Calculated properties

Formula & System & Theory & Remark & Result \\
\hline
otherwise H-terminated Si(001)-(2×1) & reaction CH3* + H* → CH4(g) (recombinative desorption) at neighbouring atoms of two dimers in one row (Si-CH3 and Ge-H), slab model with a 2.36 nm² lateral cell & HSE06-D3(BJ)//r2SCAN+rVV10 with a CCSD(T) cluster correction & r2SCAN+rVV10 missed its lab check on barriers; a state with two lone dangling bonds may have a lower, spin-polarized form & forward reaction barrier, Ea,fwd 3.08 eV \\
otherwise H-terminated Si(110) & reaction SiH2Cl2(g) → SiHCl2* + H* (dissociative adsorption) at two bonded surface atoms (bare Si and bare Si), slab model with a 1.25 nm² lateral cell & RPBE//r2SCAN+rVV10 & r2SCAN+rVV10 missed its lab check on barriers & forward reaction barrier from the adsorbed state 0.36 eV; relative energy of the transition state (zero = separated reactants) 0.60 eV; activation energy of the reverse reaction 2.14 eV; max(Ej − Ei) over all states i and later states j of the reaction path 0.60 eV \\
α-cristobalite SiO2(101) with 4.9 single Si-OH groups per nm² & reaction O-SiMe3* + AlMe2(OiPr) → O-AlMe(OiPr)* + SiMe4 (inhibitor's displacement; following O-H* + SiMe3(NMe2) → O-SiMe3* + HNMe2; the grafted Si is bonded to one O of the surface), slab model with a 1.63 nm² lateral cell & ωB97M-V//r2SCAN+rVV10 & not checked against measurements; a higher saddle may lie on the way & forward reaction barrier from the adsorbed state 1.93 eV; relative energy of the transition state (zero = separated reactants) 0.38 eV; backward barrier from the adsorbed products 2.12 eV \\
a-HfO2 with an OH site density of 6.7 sites/nm² & reaction OH* + toluidine → C7H8N* + H2O (toluidine = p-toluidine), 1.19 nm² of surface per supercell & optB88-vdW//r2SCAN+rVV10 & r2SCAN+rVV10 missed its lab check on barriers; one patch of a glass that a learned potential made & transition-state energy relative to the adsorbed state 1.13 eV; ΔETS (vs. separated reactants) -0.45 eV \\
a-Si3N4 with an areal density of 4.3 per nm² for NH2 and 4.3 per nm² for NH & reaction C6H5S* + H2O → PhSH + OH* at a full inhibitor layer of benzenethiol (bound by PhSH + NH2* → C6H5S* + NH3; 3.4 per nm²), 1.16 nm² of surface per supercell & r2SCAN+rVV10 & this method missed its lab check on layers' densities and losses; its edge-sharing tetrahedra may be unusually reactive; one patch of a glass that a learned potential made; the slab has a lower form & transition-state energy relative to the adsorbed state 1.19 eV; ΔETS (vs. separated reactants) 0.84 eV; reaction energy from the separated reactants to the adsorbed products -0.72 eV; reaction energy including product desorption, relative to the separated reactants -0.11 eV; energy of desorption of the volatile product 0.61 eV \\